Calculated properties

Calculations on an O atom (bonded to 3 Ga; 3.68 Å from the defect) at an O vacancy with one H 2.9 Å away (charge -1; as H on metal; the missing O was bonded to 4 Ga; the metals nearest to the vacant site are Ga at 1.4 Å, Ga at 1.5 Å, Ga at 2.4 Å, Ga at 3.5 Å and Ga at 3.8 Å) in amorphous In-Ga-O with In:Ga = 1:5 with r²SCAN (remark: not checked against measurements; a learned potential made the glass; metals trap two of the electrons, and in HSE06 such forms are almost never as stable as charge +1; without the cell's charged background, about 0.2 eV higher per unit of positive charge; with the core hole its sign may differ) yield an initial-state ΔBE(O 1s) vs. the O mean in the defect-free film of -0.17 eV and a ΔEB(O 1s, initial state) with respect to the same site in the defect-free cell of -0.35 eV.

Calculations on interstitial H (charge -1; with two electrons trapped on metals) in amorphous In-Zn oxide (In:Zn = 1:3) with r²SCAN (remark: not checked against measurements; a learned potential made the glass; without the cell's charged background, about 0.2 eV higher per unit of positive charge; with the core hole its sign may differ; most sites may ionize in a larger cell; most sites include a lasting rearrangement of the glass; most sites are probably less stable than at charge +1) yield a ΔBE(O 1s) (initial state, with defect minus without for the same atoms, mean over non-OH O at r ≤ 4 Å from the defect, 29-site average) of -0.07 eV, an initial-state chemical shift of the O 1s binding energy (average for O up to 4 Å from the defect, OH groups excluded, relative to their own defect-free values, lower end of the range over 29 sites) of -0.25 eV and a highest of 29 per-site averages of the initial-state O 1s XPS binding energy shift for non-hydroxyl oxygen within 4 Å of the defect, with respect to the same atoms in its absence of 0.16 eV.

With r²SCAN, we obtain for an O atom (bonded to 2 Ga and 1 Zn; 2.90 Å from the defect) at interstitial H (charge -1; as H on metal; nearest metals Ga at 1.6 Å, Ga at 2.5 Å, Zn at 2.7 Å, Ga at 2.8 Å and Zn at 3.0 Å) in amorphous Ga-Zn oxide (Ga:Zn = 1:1) (remark: not checked against measurements; a learned potential made the glass; usually not the lowest form at this charge; includes a lasting rearrangement of the glass; without the cell's charged background, about 0.2 eV higher per unit of positive charge; with the core hole its sign may differ) an initial-state ΔBE(O 1s) vs. the O mean in the defect-free film of -0.18 eV and a ΔEB(O 1s, initial state) with respect to the same site in the defect-free cell of 0.07 eV.

With r²SCAN, we obtain for an O atom (bonded to 1 Ga and 3 Zn; 3.74 Å from the defect) at interstitial H (charge -1; as H on metal; nearest metals Zn at 1.6 Å, Zn at 1.8 Å, Ga at 3.2 Å, Ga at 3.4 Å and Zn at 3.5 Å) in amorphous Ga-Zn-O with Ga:Zn = 1:2 (remark: not checked against measurements; a learned potential made the glass; usually not the lowest form at this charge; includes a lasting rearrangement of the glass; without the cell's charged background, about 0.2 eV higher per unit of positive charge; with the core hole its sign may differ) an initial-state ΔBE(O 1s) vs. the O mean in the defect-free film of 0.09 eV and a ΔEB(O 1s, initial state) with respect to the same site in the defect-free cell of -0.07 eV.

With r²SCAN, we obtain for an O atom (bonded to 4 In; 2.84 Å from the defect) at an O vacancy holding one H (charge -1; as H on metal; the missing O was bonded to 3 In; nearest metals In at 1.7 Å, In at 1.9 Å, In at 2.2 Å, In at 3.3 Å and In at 3.7 Å) in amorphous In-Zn oxide (In:Zn = 2:1) (remark: not checked against measurements; a learned potential made the glass; it may ionize in a larger cell; metals trap two of the electrons, and in HSE06 such forms are almost never as stable as charge +1; without the cell's charged background, about 0.2 eV higher per unit of positive charge; with the core hole its sign may differ) an initial-state ΔBE(O 1s) vs. the O mean in the defect-free film of 0.92 eV and a ΔEB(O 1s, initial state) with respect to the same site in the defect-free cell of 0.18 eV.

Calculations on an O atom (bonded to 1 In and 2 Ga; 3.91 Å from the defect) at interstitial H (charge -1; as a hydroxyl; nearest metals Zn at 2.4 Å, Zn at 2.5 Å, In at 2.6 Å, Ga at 2.9 Å and Ga at 3.3 Å) in amorphous oxide with a metal composition of In:Ga:Zn = 2:3:1 with r²SCAN (remark: not checked against measurements; a learned potential made the glass; metals trap two of the electrons, and in HSE06 such forms are almost never as stable as charge +1; includes a lasting rearrangement of the glass; without the cell's charged background, about 0.2 eV higher per unit of positive charge; with the core hole its sign may differ) yield an initial-state ΔBE(O 1s) vs. the O mean in the defect-free film of 0.41 eV and a ΔEB(O 1s, initial state) with respect to the same site in the defect-free cell of -0.05 eV.

With r²SCAN, we obtain for an O atom (bonded to 2 Ga and 2 Zn; to 2 Ga and 1 Zn without the defect; 2.25 Å from the defect) at an O vacancy holding two H (charge 0; as two H on metals; the missing O was bonded to 1 Ga and 3 Zn; nearest metals Zn at 1.6 Å, Ga at 2.0 Å, Zn at 2.2 Å, Zn at 2.3 Å and Ga at 3.3 Å) in amorphous Ga-Zn-O with Ga:Zn = 1:5 (remark: not checked against measurements; a learned potential made the glass; with the core hole its sign may differ) an initial-state ΔBE(O 1s) vs. the O mean in the defect-free film of 0.21 eV and a ΔEB(O 1s, initial state) with respect to the same site in the defect-free cell of 0.30 eV.

With r²SCAN, we obtain for an O atom (bonded to 1 In and 3 Zn; 3.84 Å from the defect) at an O vacancy holding one H (charge +1; as H on metal; the missing O was bonded to 1 In and 3 Zn; nearest metals In at 1.8 Å, Zn at 2.1 Å, Zn at 2.3 Å, Zn at 3.1 Å and Zn at 3.3 Å) in amorphous In-Zn-O with In:Zn = 1:1 (remark: not checked against measurements; a learned potential made the glass; includes a lasting rearrangement of the glass; without the cell's charged background, about 0.2 eV higher per unit of positive charge; with the core hole its sign may differ) an initial-state ΔBE(O 1s) vs. the O mean in the defect-free film of -0.30 eV and a ΔEB(O 1s, initial state) with respect to the same site in the defect-free cell of 0.00 eV.

With r²SCAN, we obtain for an O atom (bonded to 2 In and 1 Ga; to 3 In and 1 Ga without the defect; 3.48 Å from the defect) at an O vacancy (charge 0; the missing O was bonded to 4 In; nearest metals In at 2.0 Å, In at 2.1 Å, In at 2.5 Å, In at 2.7 Å and Ga at 3.4 Å) in amorphous In-Ga-Zn oxide (In:Ga:Zn = 4:1:1) (remark: not checked against measurements; a learned potential made the glass; with the core hole its sign may differ) an initial-state ΔBE(O 1s) vs. the O mean in the defect-free film of 0.25 eV and a ΔEB(O 1s, initial state) with respect to the same site in the defect-free cell of -0.15 eV.

With r²SCAN, we obtain for an O atom (bonded to 1 In and 2 Ga; 2.67 Å from the defect) at an O vacancy holding one H (charge +1; as H on metal; the missing O was bonded to 3 In and 1 Zn; nearest metals In at 2.1 Å, In at 2.2 Å, Zn at 2.2 Å, In at 2.4 Å and Ga at 2.9 Å) in amorphous oxide with a metal composition of In:Ga:Zn = 3:1:1 (remark: not checked against measurements; a learned potential made the glass; without the cell's charged background, about 0.2 eV higher per unit of positive charge; with the core hole its sign may differ) an initial-state ΔBE(O 1s) vs. the O mean in the defect-free film of -0.17 eV and a ΔEB(O 1s, initial state) with respect to the same site in the defect-free cell of 0.13 eV.

Calculations on an O atom (bonded to 1 In, 1 Ga and 2 Zn; 2.98 Å from the defect) at an O vacancy with one H 3.0 Å away (charge -1; as H on metal; the missing O was bonded to 2 In and 1 Zn; the metals nearest to the vacant site are In at 1.4 Å, In at 2.4 Å, Zn at 2.6 Å, Ga at 3.1 Å and In at 3.7 Å) in low-density a-InGaZnO₄ model with ρ = 4.75 g·cm⁻³ with r²SCAN (remark: not checked against measurements; a learned potential made the glass; metals trap two of the electrons, and in HSE06 such forms are almost never as stable as charge +1; without the cell's charged background, about 0.2 eV higher per unit of positive charge; with the core hole its sign may differ) yield an initial-state ΔBE(O 1s) vs. the O mean in the defect-free film of 0.25 eV and a ΔEB(O 1s, initial state) with respect to the same site in the defect-free cell of -0.44 eV.

Calculations on an O atom (bonded to 2 In and 1 Ga; 2.75 Å from the defect) at an O vacancy holding one H (charge +1; as H on metal; the missing O was bonded to 3 In and 1 Ga; nearest metals In at 2.0 Å, In at 2.1 Å, Ga at 2.4 Å, In at 2.6 Å and In at 3.8 Å) in amorphous In-Ga-O with In:Ga = 1:1 with r²SCAN (remark: not checked against measurements; a learned potential made the glass; without the cell's charged background, about 0.2 eV higher per unit of positive charge; with the core hole its sign may differ) yield an initial-state ΔBE(O 1s) vs. the O mean in the defect-free film of 0.36 eV and a ΔEB(O 1s, initial state) with respect to the same site in the defect-free cell of 0.17 eV.

Calculations on an O atom (bonded to 2 In and 2 Zn; 2.72 Å from the defect) at interstitial H (charge -1; as a hydroxyl; nearest metals Ga at 2.3 Å, Zn at 2.5 Å, In at 2.6 Å, In at 2.8 Å and Zn at 2.8 Å) in amorphous oxide with a metal composition of In:Ga:Zn = 3:1:2 with r²SCAN (remark: not checked against measurements; a learned potential made the glass; it may ionize in a larger cell; metals trap two of the electrons, and in HSE06 such forms are almost never as stable as charge +1; without the cell's charged background, about 0.2 eV higher per unit of positive charge; with the core hole its sign may differ) yield an initial-state ΔBE(O 1s) vs. the O mean in the defect-free film of -0.22 eV and a ΔEB(O 1s, initial state) with respect to the same site in the defect-free cell of -0.17 eV.

With r²SCAN, we obtain for an O atom (bonded to 2 In and 1 Ga; 2.23 Å from the defect) at an O vacancy (charge +2; the missing O was bonded to 3 In and 1 Ga; nearest metals Ga at 2.0 Å, In at 2.3 Å, In at 2.7 Å, In at 2.8 Å and In at 3.1 Å) in amorphous In-Ga-O with In:Ga = 3:1 (remark: not checked against measurements; a learned potential made the glass; without the cell's charged background, about 0.2 eV higher per unit of positive charge; with the core hole its sign may differ) an initial-state ΔBE(O 1s) vs. the O mean in the defect-free film of 0.36 eV and a ΔEB(O 1s, initial state) with respect to the same site in the defect-free cell of 0.49 eV.

With r²SCAN, we obtain for an O atom (bonded to 3 In and 1 Ga; 3.82 Å from the defect) at an O vacancy (charge 0; the missing O was bonded to 1 In and 2 Ga; nearest metals Ga at 1.7 Å, Ga at 2.0 Å, In at 2.4 Å, In at 2.9 Å and Ga at 3.7 Å) in amorphous In-Ga-O with In:Ga = 2:1 (remark: not checked against measurements; a learned potential made the glass; it may ionize in a larger cell; with the core hole its sign may differ) an initial-state ΔBE(O 1s) vs. the O mean in the defect-free film of 0.24 eV and a ΔEB(O 1s, initial state) with respect to the same site in the defect-free cell of 0.26 eV.

Calculations on an O atom (bonded to 3 Ga; 3.01 Å from the defect) at an O vacancy (charge 0; the missing O was bonded to 2 Ga and 1 Zn; nearest metals Ga at 1.6 Å, Ga at 1.6 Å, Zn at 2.3 Å, Ga at 2.9 Å and Ga at 3.2 Å) in amorphous Ga-Zn oxide (Ga:Zn = 5:1) with r²SCAN (remark: not checked against measurements; a learned potential made the glass; with the core hole its sign may differ) yield an initial-state ΔBE(O 1s) vs. the O mean in the defect-free film of -0.43 eV and a ΔEB(O 1s, initial state) with respect to the same site in the defect-free cell of -0.13 eV.